First-principles data

Within DD-r2SCAN, the Ru<sub>Si</sub> defect in 4H-SiC (No. 186) (on the hexagonal site of Si, net spin 1 μB at charge +1 and 0 μB at charge 0) (remark: such values missed their lab check) is found to have a 0 K emission peak width (FWHM) for capture of a CBM electron by the +1 charge state of 0.35 eV and an emission linewidth at 0 K for hole capture by the 0 charge state of 0.34 eV.